crystal & space group & system & observed & theory & remark & result \\
\hline
Pd2Ge & P63/mmc & - & Pd2Ge (Fe2P type, P-62m): density 10.69 g/cm³ (X-ray density) & DFT (r2SCAN) & - & density 10.56 g/cm³; mean distance to the nearest neighbour 2.591 Å; lattice constant a 4.276 Å; lattice constant c 5.671 Å; mean distance from the Ge site to its 3 nearest neighbours 2.469 Å \\
HfSSe & P3m1 & - & - & r2SCAN+rVV10 & - & calculated band gap 0.9 eV \\
orthorhombic ordered W$_{0.6}$Mo$_{0.4}$ & Fmmm & -1% biaxial strain in the (001) plane & - & DFT-PBE & doubtful & energy relative to the unstrained cell 5.176 meV/atom \\
orthorhombic LuSc$_{2}$N$_{3}$ & Immm & +1.6% uniaxial strain along [001] & - & WC & - & volume 12 Å³ per atom \\